Formula  Symmetry  Case  Theory  Result  experimental value
niobium telluride (Nb$_5$Te$_4$)  I4/m, #87  -  PBE  magnetization M 0.0 μB/atom  -
FePO$_4$  P6$_3$, #173  -  r²SCAN+U  formation energy -2.2 eV atom⁻¹  FePO4 (heterosite, Pnma): formation enthalpy -299.6 kcal/mol
neptunium cobalt germanide (NpCoGe$_2$)  Cmcm, #63  -  r2SCAN  computed energy gap 0.0 eV  -
strontium iron tantalum oxide (Sr$_2$FeTaO$_6$)  P2$_1$/c, #14  -  r2SCAN  crystal density 6.74 g cm⁻³; signed distance to the hull of all other phases (positive above) -33 meV/atom; cohesive energy E$_c$ 6.27 eV atom⁻¹  -
Zn$_2$P$_2$S$_6$  C2, #5  -  r²SCAN+rVV10  magnetization M 0.0 μB/atom  -
rubidium strontium thorium fluoride (RbSrThF$_7$)  P2$_1$/m, #11  -  r2SCAN  formation energy -4.1 eV atom⁻¹  -
niobium nickel zinc antimonide (NbNi$_2$ZnSb$_2$)  I-42d, #122  -  r2SCAN  maximum magnetic moment on an individual atom 0.20 μB; magnetisation μ$_{0M}$ 0.06 T; magnitude of the spin polarization at the Fermi level 30 %; energy of the lowest non-ferromagnetic order relative to the ferromagnetic state 3 meV per magnetic atom  -
manganese rhodium oxide (MnRhO$_4$)  P-42$_1$m, #113  element: H  r²SCAN+U  average binding energy of interstitial H 1.10 eV atom⁻¹; volumetric swelling on hydrogen uptake 5.1 %; number of H atoms inserted per formula unit 1; decomposition energy after filling with hydrogen (negative if stable) 39 meV/atom; average binding energy of inserted H 1.10 eV  -
lithium scandium niobium carbide (Li$_4$Sc$_2$Nb$_2$C$_3$)  P-3m1, #164  -  r2SCAN  magnetization M 0.1 μB/atom  -
cesium iron titanium oxide (CsFeTiO$_4$)  Cm, #8  -  r²SCAN+U  V/N 21 A^3/atom  -
Ba2FeZrO6  R-3m  -  r²SCAN+U  formation energy -2.9 eV atom⁻¹  -
gadolinium gold germanide (GdAu$_2$Ge$_2$)  I4/mmm, #139  -  r2SCAN  crystal density 11.59 g cm⁻³; signed distance to the hull of all other phases (positive above) 53 meV/atom; cohesive energy E$_c$ 4.22 eV atom⁻¹; total density of states (TDOS) at E$_F$ 0.26 per eV per atom  -
GdPt9  Cmmm  -  PBE  compression modulus 206 GPa  -
sodium niobium oxide (NaNbO$_3$)  Fd-3m, #227  -  r2SCAN  crystal density 3.86 g cm⁻³; cohesive energy E$_c$ 5.83 eV atom⁻¹  NaNbO3 (orthorhombic, Pbcm): density 4.55 g/cm³
high-pressure δ-V$_2$O$_5$  -  temperature: 1600  PET-MAD, by classical dynamics at 300 K  linear thermal expansivity at 300 K by molecular dynamics using a universal machine-learned force field 9.1 ppm/°C  -
magnesium zinc germanide (MgZnGe)  P4/nmm, #129  -  PBE  V/N 19 A^3/atom  -